Relaxed structures from a DFT study of B on N's site in BN (F-43m)

They can include metastable forms and reference structures, such as a clean host or a free molecule. Learned potentials proposed many of the starting structures, and made any amorphous part.

A periodic cell (B109N107, charge +2), relaxed in HSE06:
216
Lattice="0 10.8294 0 -10.8294 0 0 0 0 10.8294" pbc="T T T"
B -7.22 0.001 0.008
B -0.007 -0.001 0.007
B -9.03 1.811 0.009
B -5.414 1.807 0.002
B -1.813 1.806 0.008
B -7.22 3.614 0.002
B -3.61 3.612 -0.001
B -0.007 3.616 0.009
B -9.028 5.419 0.004
B -5.413 5.414 0
B -1.807 5.415 0.002
B -7.216 7.214 0.004
B -3.608 7.215 0.003
B -0.003 7.218 0
B -9.027 9.023 0.004
B -5.406 9.015 0.01
B -1.806 9.02 0.001
B -3.605 10.823 0.005
N -9.928 0.902 0.905
N -6.316 0.902 0.9
N -2.707 0.901 0.903
N -8.122 2.709 0.902
N -4.51 2.708 0.898
N -0.904 2.707 0.907
N -9.928 4.514 0.905
N -6.316 4.514 0.899
N -2.707 4.512 0.902
N -8.122 6.32 0.902
N -4.512 6.317 0.902
N -0.903 6.317 0.903
N -9.927 8.121 0.902
N -6.317 8.121 0.903
N -2.708 8.12 0.903
N -8.122 9.927 0.903
N -4.511 9.924 0.902
N -0.904 9.924 0.904
B -9.024 0.001 1.797
B -5.408 0 1.799
B -7.213 1.812 1.796
B -3.602 1.806 1.797
B 0 1.807 1.803
B -9.023 3.615 1.802
B -5.408 3.616 1.796
B -1.804 3.612 1.805
B -7.217 5.42 1.8
B -3.608 5.415 1.803
B -0.002 5.414 1.805
B -9.029 7.214 1.801
B -5.412 7.218 1.805
B -1.808 7.215 1.803
B -7.217 9.023 1.801
B -3.609 9.02 1.804
B -0.009 9.015 1.795
B -1.81 10.823 1.8
N -8.118 0.903 2.703
N -4.496 0.902 2.691
N -0.901 0.901 2.709
N -9.925 2.705 2.709
N -6.308 2.712 2.696
N -2.703 2.708 2.705
N -8.119 4.518 2.702
N -4.509 4.515 2.704
N -0.9 4.511 2.709
N -9.927 6.316 2.707
N -6.317 6.321 2.707
N -2.707 6.317 2.707
N -8.123 8.122 2.707
N -4.513 8.123 2.708
N -0.904 8.119 2.706
N -9.93 9.924 2.705
N -6.317 9.926 2.704
N -2.707 9.924 2.706
B -7.205 0.011 3.584
B -3.604 0 3.603
B -9.009 1.814 3.588
B -5.377 1.812 3.572
B -1.807 1.807 3.609
B -7.201 3.632 3.585
B -3.601 3.616 3.603
B 0.001 3.611 3.61
B -9.023 5.415 3.607
B -5.409 5.421 3.604
B -1.805 5.414 3.608
B -7.219 7.217 3.61
B -3.61 7.218 3.607
B -0.008 7.208 3.602
B -9.047 8.994 3.578
B -5.413 9.024 3.608
B -1.815 9.015 3.601
B -0.033 10.803 3.577
N -9.908 0.91 4.531
N -6.263 0.902 4.458
N -2.705 0.902 4.511
N -8.115 2.722 4.486
N -4.501 2.712 4.503
N -0.9 2.704 4.515
N -9.925 4.51 4.514
N -6.311 4.518 4.506
N -2.704 4.514 4.511
N -8.122 6.317 4.513
N -4.512 6.321 4.512
N -0.902 6.316 4.512
N -9.93 8.119 4.51
N -6.321 8.128 4.517
N -2.708 8.121 4.512
N -8.119 9.941 4.522
N -4.509 9.926 4.512
N -0.905 9.923 4.509
B -9.194 10.656 5.248
B -7.086 1.84 5.281
B -5.389 0.011 5.4
B -1.813 0.001 5.415
B -3.601 1.812 5.408
B -0.021 1.812 5.428
B -9.022 3.622 5.414
B -5.39 3.632 5.396
B -1.807 3.614 5.415
B -7.216 5.416 5.411
B -3.605 5.42 5.412
B -0.002 5.415 5.415
B -9.026 7.209 5.413
B -5.415 7.217 5.414
B -1.809 7.214 5.411
B -7.225 9.009 5.42
B -3.606 9.023 5.412
B -0.033 8.993 5.394
N -4.508 0.903 6.313
N -0.907 0.903 6.321
B -8.121 1.226 6.315
N -9.947 2.716 6.322
N -6.291 2.722 6.31
N -2.707 2.709 6.317
N -8.122 4.509 6.317
N -4.507 4.518 6.315
N -0.906 4.516 6.319
N -9.927 6.317 6.317
N -6.317 6.317 6.317
N -2.707 6.32 6.317
N -8.122 8.121 6.317
N -4.512 8.122 6.318
N -0.904 8.121 6.317
N -9.921 9.938 6.32
N -6.327 9.941 6.314
N -2.708 9.927 6.317
B -3.602 0.001 7.219
B -0.027 0.008 7.234
B -5.393 1.814 7.205
B -1.814 1.811 7.226
B -7.219 3.621 7.217
B -3.607 3.615 7.218
B -0.023 3.63 7.239
B -9.027 5.416 7.222
B -5.412 5.415 7.218
B -1.809 5.419 7.223
B -7.218 7.209 7.221
B -3.605 7.214 7.224
B 0 7.217 7.22
B -9.02 9.008 7.215
B -5.383 8.994 7.242
B -1.809 9.023 7.222
B -9.161 1.833 7.356
B -7.053 10.656 7.39
N -6.336 0.91 8.104
N -2.71 0.902 8.124
N -8.127 2.716 8.143
N -4.514 2.705 8.12
N -0.913 2.711 8.131
N -9.932 4.516 8.128
N -6.319 4.51 8.12
N -2.71 4.514 8.123
N -8.122 6.317 8.122
N -4.512 6.316 8.122
N -0.903 6.32 8.123
N -9.923 8.128 8.118
N -6.314 8.119 8.125
N -2.707 8.12 8.123
N -8.125 9.938 8.116
N -4.51 9.924 8.125
N -0.907 9.925 8.122
N -9.982 0.899 8.177
B -1.811 -0.001 9.031
B -7.233 1.812 9.046
B -3.608 1.807 9.025
B -9.044 3.63 9.048
B -5.415 3.611 9.024
B -1.813 3.616 9.031
B -7.22 5.415 9.026
B -3.61 5.414 9.027
B -0.006 5.421 9.031
B -9.025 7.217 9.025
B -5.407 7.208 9.032
B -1.805 7.218 9.027
B -3.6 9.015 9.033
B -0.003 9.023 9.027
B -9.039 0.008 9.052
B -0.039 1.81 9.063
B -7.199 8.993 9.058
B -5.382 10.803 9.058
N -8.126 0.903 9.932
N -4.514 0.901 9.925
N -0.919 0.902 9.944
N -9.936 2.711 9.938
N -6.32 2.704 9.925
N -2.712 2.707 9.929
N -8.124 4.516 9.931
N -4.514 4.511 9.925
N -0.906 4.515 9.93
N -9.927 6.32 9.927
N -6.317 6.316 9.927
N -2.708 6.317 9.927
N -8.121 8.121 9.928
N -4.511 8.119 9.928
N -0.902 8.122 9.926
N -9.927 9.925 9.931
N -6.314 9.923 9.93
N -2.708 9.924 9.929

A periodic cell (B109N107, charge +3, net moment 1 μB), relaxed in HSE06:
216
Lattice="0 10.8294 0 -10.8294 0 0 0 0 10.8294" pbc="T T T"
B -9.02 1.825 0.011
B -5.41 1.808 0.003
B -7.216 3.617 0.001
B -3.614 3.615 0.009
B -0.006 3.621 0.006
B -9.027 5.412 0
B -5.41 5.412 0.005
B -1.808 5.416 0.001
B -7.194 7.193 0.021
B -3.611 7.216 0.001
B -5.406 9.019 0.004
B -7.191 10.825 0.002
B -3.622 10.827 0.003
B -1.858 1.837 0.066
B -0.049 0.083 0.202
B -8.859 8.862 0.175
N -9.918 0.928 0.941
N -6.318 0.9 0.902
N -2.711 0.899 0.911
N -8.122 2.709 0.901
N -4.512 2.707 0.904
N -0.905 2.702 0.906
N -9.929 4.511 0.901
N -6.316 4.512 0.902
N -2.706 4.512 0.903
N -8.121 6.314 0.905
N -4.511 6.316 0.903
N -0.899 6.323 0.898
N -9.926 8.139 0.89
N -6.315 8.119 0.907
N -2.705 8.126 0.9
N -8.136 9.932 0.891
N -4.513 9.926 0.904
N -0.901 9.927 0.924
B -9.023 0.002 1.836
B -5.412 0 1.808
B -1.825 0.007 1.838
B -7.216 1.808 1.807
B -3.621 1.812 1.818
B -0.009 1.833 1.846
B -9.023 3.617 1.809
B -5.413 3.613 1.807
B -1.814 3.62 1.816
B -7.211 5.409 1.811
B -3.61 5.416 1.807
B -0.002 5.415 1.804
B -9.007 7.193 1.832
B -5.406 7.212 1.812
B -1.806 7.219 1.804
B -10.828 9.025 1.83
B -7.192 9.005 1.835
B -3.612 9.022 1.808
N -8.12 0.902 2.71
N -4.514 0.903 2.708
N -0.905 0.907 2.719
N -9.926 2.717 2.718
N -6.316 2.708 2.704
N -2.707 2.708 2.711
N -8.12 4.514 2.707
N -4.511 4.513 2.707
N -0.901 4.513 2.707
N -9.926 6.317 2.706
N -6.316 6.317 2.708
N -2.706 6.317 2.704
N -8.12 8.12 2.712
N -4.513 8.121 2.706
N -0.899 8.121 2.706
N -9.925 9.928 2.715
N -6.32 9.927 2.708
N -2.712 9.927 2.712
B -7.218 0.002 3.612
B -3.616 0 3.612
B -0.005 0 3.618
B -9.022 1.81 3.61
B -5.41 1.811 3.606
B -1.81 1.81 3.62
B -7.21 3.618 3.603
B -3.609 3.614 3.612
B -0.001 3.617 3.616
B -9.019 5.417 3.611
B -5.41 5.416 3.61
B -1.807 5.414 3.609
B -7.213 7.215 3.618
B -3.611 7.215 3.607
B -0.002 7.215 3.612
B -9.024 9.022 3.62
B -5.414 9.02 3.611
B -1.811 9.019 3.611
N -9.926 0.903 4.514
N -6.315 0.905 4.508
N -2.709 0.903 4.513
N -8.115 2.714 4.507
N -4.509 2.709 4.51
N -0.897 2.707 4.52
N -9.924 4.515 4.515
N -6.314 4.516 4.51
N -2.705 4.51 4.513
N -8.122 6.32 4.514
N -4.513 6.316 4.511
N -0.902 6.311 4.509
N -9.929 8.12 4.512
N -6.32 8.123 4.514
N -2.712 8.117 4.506
N -8.125 9.931 4.517
N -4.52 9.927 4.506
N -0.906 9.924 4.511
B -9.033 0 5.402
B -5.41 0.002 5.406
B -7.187 1.827 5.383
B -3.609 1.808 5.411
B 0.001 1.798 5.406
B -9.004 3.638 5.391
B -5.403 3.619 5.406
B -1.804 3.61 5.416
B -7.212 5.425 5.409
B -3.61 5.412 5.411
B -0.002 5.414 5.414
B -9.026 7.22 5.414
B -5.417 7.218 5.412
B -1.815 7.205 5.402
B -7.221 9.024 5.414
B -3.626 9.016 5.399
B -0.012 9.011 5.401
B -1.818 10.821 5.402
N -8.117 0.911 6.317
N -4.514 0.904 6.311
N -0.899 0.899 6.318
N -9.914 2.698 6.328
N -6.308 2.716 6.311
N -2.703 2.704 6.32
N -8.117 4.522 6.314
N -4.51 4.513 6.317
N -0.896 4.505 6.321
N -9.929 6.318 6.317
N -6.32 6.321 6.319
N -2.711 6.309 6.314
N -8.128 8.129 6.323
N -4.521 8.118 6.314
N -0.917 8.109 6.303
N -9.934 9.924 6.314
N -6.317 9.931 6.314
N -2.731 9.919 6.297
B -8.856 1.964 7.061
B -7.175 0.017 7.196
B -5.398 1.815 7.21
B -1.81 1.803 7.214
B -10.825 3.619 7.226
B -7.188 3.645 7.199
B -3.606 3.612 7.218
B -9.025 5.424 7.218
B -5.412 5.419 7.215
B -1.809 5.408 7.216
B -7.222 7.222 7.22
B -3.625 7.204 7.211
B -0.017 7.204 7.202
B -9.035 9.022 7.209
B -5.415 9.02 7.216
B -1.872 8.974 7.165
B -3.627 10.823 7.203
B -0.051 10.775 7.164
N -0.996 9.895 8.049
N -6.304 0.911 8.117
N -2.723 0.902 8.115
N -8.115 2.71 8.113
N -4.508 2.711 8.123
N -0.891 2.694 8.125
N -9.926 4.513 8.123
N -6.316 4.519 8.122
N -2.704 4.505 8.125
N -8.13 6.327 8.127
N -4.518 6.311 8.122
N -0.907 6.314 8.12
N -9.94 8.134 8.119
N -6.323 8.124 8.128
N -2.73 8.104 8.112
N -8.108 9.929 8.127
N -4.517 9.924 8.119
N -10.025 0.702 8.304
B -8.781 0.155 8.886
B -0.113 8.949 8.929
B -5.403 -0.001 9.023
B -7.169 1.837 9.01
B -3.619 1.806 9.024
B -0.013 1.849 9.046
B -9.028 3.627 9.022
B -5.405 3.619 9.023
B -1.804 3.613 9.03
B -7.223 5.419 9.024
B -3.612 5.411 9.024
B -0.006 5.416 9.023
B -9.042 7.217 9.025
B -5.415 7.215 9.025
B -1.829 7.2 9.013
B -7.195 9.026 9.034
B -3.628 9.008 9.017
B -1.896 10.796 8.983
B -10.515 10.558 9.441
N -0.887 0.839 9.9
N -8.097 0.916 9.93
N -4.513 0.902 9.928
N -9.928 2.703 9.927
N -6.31 2.715 9.924
N -2.698 2.693 9.932
N -8.125 4.511 9.924
N -4.509 4.51 9.928
N -0.902 4.51 9.928
N -9.931 6.321 9.925
N -6.321 6.316 9.928
N -2.711 6.313 9.926
N -8.14 8.144 9.93
N -4.517 8.117 9.928
N -0.915 8.124 9.919
N -6.312 9.927 9.929
N -2.722 9.92 9.923
B -0.005 7.213 10.817
B -1.816 9.021 10.827

A periodic cell (B109N107, charge +4), relaxed in HSE06:
216
Lattice="0 10.8294 0 -10.8294 0 0 0 0 10.8294" pbc="T T T"
B -3.613 0.001 0.001
B -1.837 1.828 0.016
B -3.612 3.616 0.002
B -0.008 3.633 0.006
B -9.024 5.412 0.001
B -5.409 5.412 0.002
B -1.808 5.415 0
B -7.197 7.187 0.016
B -3.609 7.216 0
B -5.391 9.016 0.006
B -0.177 0.103 0.106
B -8.922 8.848 0.106
N -9.897 0.85 0.853
N -6.312 0.901 0.9
N -2.712 0.905 0.906
N -8.124 2.712 0.9
N -4.515 2.708 0.9
N -0.906 2.71 0.909
N -9.929 4.516 0.904
N -6.317 4.509 0.9
N -2.709 4.515 0.902
N -8.119 6.313 0.906
N -4.509 6.316 0.902
N -0.9 6.322 0.898
N -9.929 8.124 0.898
N -6.315 8.118 0.909
N -2.702 8.125 0.898
N -4.509 9.925 0.904
N -0.901 9.925 0.898
N -8.174 9.957 0.853
B -1.838 0.015 1.829
B -7.214 1.81 1.81
B -3.619 1.812 1.812
B -9.03 3.628 1.811
B -5.413 3.611 1.806
B -1.825 3.631 1.82
B -7.213 5.405 1.812
B -3.61 5.415 1.809
B -0.004 5.419 1.808
B -9.009 7.187 1.829
B -5.394 7.199 1.82
B -1.806 7.219 1.805
B -3.606 9.021 1.808
B -0.003 9.021 1.821
B -5.397 10.824 1.811
B -0.099 1.899 1.9
B -7.126 8.926 1.9
B -9.028 10.826 1.924
N -8.124 0.901 2.714
N -4.515 0.9 2.708
N -0.907 0.908 2.711
N -9.934 2.705 2.705
N -6.322 2.703 2.703
N -2.713 2.71 2.711
N -8.125 4.509 2.708
N -4.514 4.511 2.706
N -0.905 4.517 2.709
N -9.925 6.318 2.709
N -6.314 6.312 2.711
N -2.705 6.319 2.705
N -8.116 8.118 2.711
N -4.507 8.119 2.709
N -0.898 8.127 2.703
N -9.929 9.925 2.721
N -6.32 9.92 2.705
N -2.707 9.929 2.709
B -3.612 0.001 3.616
B -0.009 0.005 3.634
B -9.03 1.812 3.628
B -5.413 1.807 3.611
B -1.826 1.82 3.631
B -7.218 3.611 3.611
B -3.615 3.615 3.614
B -0.014 3.627 3.627
B -9.023 5.412 3.616
B -5.41 5.409 3.614
B -1.81 5.418 3.613
B -7.205 7.199 3.631
B -3.606 7.214 3.613
B -0.001 7.217 3.613
B -9.019 9.016 3.634
B -5.398 9.01 3.627
B -1.807 9.023 3.613
B -7.213 10.824 3.628
N -9.929 0.904 4.516
N -6.317 0.9 4.51
N -2.709 0.902 4.516
N -8.125 2.708 4.51
N -4.513 2.707 4.511
N -0.905 2.709 4.518
N -9.928 4.513 4.513
N -6.318 4.511 4.511
N -2.708 4.513 4.513
N -8.122 6.316 4.516
N -4.512 6.316 4.513
N -0.903 6.317 4.51
N -9.926 8.121 4.513
N -6.316 8.119 4.518
N -2.707 8.122 4.51
N -8.121 9.925 4.516
N -4.512 9.926 4.513
N -0.904 9.928 4.513
B -9.024 0.001 5.411
B -5.408 0.002 5.412
B -1.808 0 5.415
B -7.212 1.813 5.404
B -3.609 1.81 5.415
B -0.004 1.808 5.419
B -9.023 3.616 5.412
B -5.409 3.615 5.409
B -1.81 3.613 5.418
B -7.215 5.415 5.415
B -3.612 5.413 5.413
B -0.006 5.412 5.412
B -9.024 7.216 5.415
B -5.412 7.214 5.418
B -1.814 7.211 5.405
B -7.216 9.021 5.419
B -3.613 9.018 5.412
B -0.004 9.02 5.407
N -8.119 0.906 6.312
N -4.509 0.903 6.316
N -0.9 0.897 6.323
N -9.925 2.709 6.318
N -6.313 2.711 6.311
N -2.705 2.705 6.32
N -8.122 4.516 6.316
N -4.512 4.513 6.316
N -0.902 4.51 6.318
N -9.929 6.316 6.317
N -6.319 6.32 6.32
N -2.71 6.315 6.315
N -8.127 8.125 6.323
N -4.515 8.122 6.318
N -0.908 8.117 6.311
N -9.928 9.926 6.315
N -6.316 9.929 6.318
N -2.708 9.925 6.317
B -7.195 0.017 7.185
B -3.609 0 7.217
B -9.008 1.829 7.185
B -5.392 1.821 7.197
B -1.805 1.805 7.219
B -7.204 3.633 7.197
B -3.606 3.613 7.214
B -0.001 3.613 7.218
B -9.024 5.415 7.217
B -5.411 5.419 7.214
B -1.814 5.405 7.211
B -7.22 7.219 7.219
B -3.62 7.211 7.211
B -0.025 7.186 7.186
B -9.034 9.024 7.198
B -5.412 9.024 7.218
B -1.838 8.999 7.186
B -0.001 10.82 7.198
N -9.928 0.897 8.124
N -6.314 0.909 8.118
N -2.702 0.897 8.125
N -8.115 2.71 8.118
N -4.507 2.709 8.119
N -0.897 2.702 8.128
N -9.925 4.513 8.121
N -6.315 4.518 8.119
N -2.707 4.51 8.122
N -8.127 6.323 8.125
N -4.515 6.318 8.122
N -0.908 6.311 8.117
N -9.932 8.134 8.135
N -6.322 8.128 8.128
N -2.714 8.117 8.117
N -8.127 9.926 8.124
N -4.512 9.929 8.121
N -0.89 9.922 8.134
B -8.913 0.112 8.841
B -0.186 8.839 8.839
B -7.116 1.908 8.917
B -5.391 0.006 9.017
B -3.605 1.808 9.021
B -0.002 1.82 9.022
B -9.019 3.634 9.017
B -5.396 3.628 9.009
B -1.807 3.613 9.023
B -7.216 5.42 9.021
B -3.612 5.412 9.018
B -0.004 5.407 9.021
B -9.034 7.198 9.024
B -5.412 7.218 9.023
B -1.838 7.186 9
B -7.204 9.022 9.022
B -3.617 9.021 9.021
B -1.826 10.82 9.024
N -4.509 0.904 9.925
N -0.899 0.896 9.925
N -9.928 2.72 9.926
N -6.32 2.705 9.919
N -2.706 2.708 9.929
N -8.121 4.516 9.925
N -4.511 4.513 9.926
N -0.903 4.513 9.929
N -9.928 6.315 9.926
N -6.316 6.318 9.929
N -2.708 6.316 9.925
N -8.128 8.125 9.925
N -4.512 8.121 9.929
N -0.89 8.134 9.922
N -6.305 9.926 9.926
N -2.709 9.926 9.926
N -8.184 0.84 9.963
B -9.154 10.7 10.712
B -5.396 1.811 10.823
B -9.028 1.92 10.827
B -7.213 3.628 10.823
B -0.001 7.198 10.821
B -1.827 9.023 10.821
B -7.105 10.825 10.827

A periodic cell (B109N107, charge +4), relaxed in HSE06:
216
Lattice="0 10.8294 0 -10.8294 0 0 0 0 10.8294" pbc="T T T"
B -3.633 0.005 0.009
B -9.021 1.819 0.002
B -5.418 1.807 0.004
B -7.216 3.612 0.001
B -3.626 3.626 0.014
B -0.005 3.632 0.009
B -9.02 5.407 0.004
B -5.411 5.411 0.006
B -1.807 5.418 0.004
B -10.82 7.197 0.001
B -7.185 7.185 0.026
B -3.612 7.216 0.002
B -5.406 9.019 0.004
B -1.82 9.02 0.003
B -7.196 10.819 0.001
B -1.899 1.897 0.099
B -0.104 0.102 0.176
B -8.838 8.838 0.186
N -9.924 0.895 0.899
N -6.322 0.896 0.9
N -2.71 0.907 0.907
N -8.126 2.701 0.897
N -4.516 2.708 0.905
N -0.908 2.709 0.906
N -9.928 4.512 0.903
N -6.317 4.509 0.903
N -2.708 4.516 0.905
N -8.116 6.31 0.908
N -4.509 6.317 0.903
N -0.896 6.321 0.9
N -9.921 8.133 0.891
N -6.31 8.116 0.908
N -2.702 8.126 0.898
N -8.133 9.921 0.89
N -4.512 9.927 0.904
N -0.897 9.924 0.901
B -5.414 -0.001 1.808
B -1.828 0.014 1.838
B -7.218 1.804 1.805
B -3.63 1.819 1.826
B -0.015 1.827 1.837
B -9.022 3.612 1.807
B -5.417 3.612 1.81
B -1.819 3.63 1.825
B -7.21 5.404 1.814
B -3.612 5.417 1.811
B 0.001 5.414 1.808
B -8.999 7.185 1.838
B -5.404 7.21 1.814
B -1.804 7.218 1.806
B -10.82 9.022 1.827
B -7.185 8.998 1.838
B -3.612 9.022 1.807
B -9.023 10.819 1.826
N -8.124 0.896 2.702
N -4.514 0.901 2.709
N -0.905 0.904 2.712
N -9.928 2.707 2.706
N -6.318 2.704 2.705
N -2.709 2.709 2.713
N -8.121 4.509 2.707
N -4.512 4.512 2.709
N -0.901 4.514 2.709
N -9.924 6.315 2.708
N -6.314 6.314 2.71
N -2.704 6.318 2.705
N -8.116 8.116 2.714
N -4.509 8.121 2.707
N -0.896 8.124 2.702
N -9.925 9.925 2.709
N -6.316 9.924 2.708
N -2.708 9.928 2.707
B -7.215 -0.001 3.609
B -3.615 0 3.612
B 0 0 3.613
B -9.019 1.807 3.605
B -5.413 1.809 3.609
B -1.811 1.811 3.619
B -7.213 3.612 3.606
B -3.613 3.614 3.615
B 0 3.615 3.612
B -9.017 5.411 3.612
B -5.411 5.412 3.612
B -1.808 5.414 3.61
B -7.21 7.21 3.62
B -3.612 7.213 3.607
B 0.001 7.216 3.61
B -9.02 9.02 3.617
B -5.411 9.017 3.613
B -1.807 9.02 3.606
N -9.924 0.903 4.509
N -6.315 0.902 4.509
N -2.706 0.899 4.515
N -8.118 2.708 4.507
N -4.51 2.706 4.513
N -0.898 2.707 4.515
N -9.924 4.512 4.512
N -6.315 4.512 4.512
N -2.705 4.51 4.514
N -8.121 6.317 4.515
N -4.512 6.315 4.512
N -0.901 6.315 4.51
N -9.928 8.12 4.512
N -6.317 8.121 4.515
N -2.708 8.118 4.508
N -8.12 9.928 4.512
N -4.512 9.925 4.512
N -0.903 9.924 4.509
B -9.015 0.005 5.391
B -5.411 0.001 5.408
B -10.822 1.81 5.396
B -7.196 1.82 5.392
B -3.61 1.806 5.413
B -9.008 3.628 5.396
B -5.407 3.614 5.409
B -1.805 3.61 5.413
B -7.213 5.418 5.411
B -3.613 5.409 5.41
B 0 5.412 5.409
B -9.022 7.217 5.412
B -5.417 7.213 5.412
B -1.819 7.198 5.394
B -7.216 9.023 5.412
B -3.626 9.009 5.398
B -0.005 9.015 5.391
B -1.81 10.823 5.397
N -8.117 0.908 6.314
N -4.509 0.899 6.317
N -0.899 0.9 6.313
N -9.918 2.704 6.32
N -6.31 2.71 6.314
N -2.702 2.702 6.322
N -8.118 4.517 6.315
N -4.51 4.51 6.318
N -0.898 4.508 6.317
N -9.928 6.317 6.317
N -6.318 6.319 6.319
N -2.709 6.311 6.314
N -8.126 8.127 6.322
N -4.516 8.118 6.316
N -0.908 8.118 6.315
N -9.925 9.925 6.305
N -6.317 9.928 6.316
N -2.704 9.919 6.32
B -8.916 1.908 7.116
B -1.899 8.925 7.126
B -10.826 10.824 7.105
B -7.184 0.016 7.195
B -5.403 1.812 7.212
B -1.809 1.81 7.214
B -10.822 3.627 7.214
B -7.196 3.632 7.204
B -3.61 3.611 7.218
B -9.019 5.419 7.216
B -5.413 5.415 7.215
B -1.811 5.404 7.213
B -7.218 7.218 7.22
B -3.63 7.198 7.205
B -0.015 7.186 7.197
B -9.021 9.021 7.204
B -5.418 9.02 7.216
B -3.627 10.823 7.213
N -6.311 0.905 8.119
N -2.713 0.9 8.124
N -8.117 2.71 8.115
N -4.509 2.707 8.125
N -0.899 2.711 8.124
N -9.924 4.515 8.121
N -6.315 4.515 8.122
N -2.706 4.509 8.125
N -8.124 6.322 8.127
N -4.514 6.315 8.122
N -0.905 6.312 8.12
N -9.924 8.125 8.129
N -6.322 8.124 8.127
N -2.71 8.117 8.116
N -8.123 9.925 8.128
N -4.515 9.924 8.121
N -9.963 0.839 8.185
N -0.852 9.956 8.174
B -8.839 0.111 8.913
B -0.104 8.847 8.922
B -5.41 0 9.024
B -7.184 1.828 9.008
B -3.627 1.811 9.03
B -10.826 1.919 9.029
B -9.015 3.633 9.019
B -5.411 3.615 9.023
B -1.81 3.627 9.031
B -7.215 5.415 9.024
B -3.615 5.411 9.023
B 0 5.411 9.024
B -9.023 7.198 9.034
B -5.414 7.216 9.024
B -1.828 7.186 9.009
B -7.196 9.023 9.034
B -3.633 9.015 9.019
B -1.923 10.825 9.028
B -10.712 10.698 9.155
N -0.852 0.85 9.897
N -8.123 0.896 9.928
N -4.515 0.903 9.929
N -9.925 2.719 9.928
N -6.317 2.708 9.925
N -2.704 2.704 9.934
N -8.12 4.512 9.925
N -4.512 4.512 9.928
N -0.903 4.515 9.929
N -9.925 6.314 9.928
N -6.316 6.315 9.929
N -2.708 6.317 9.925
N -8.133 8.134 9.932
N -4.512 8.12 9.926
N -0.897 8.123 9.929
N -6.314 9.925 9.928
N -2.72 9.924 9.929
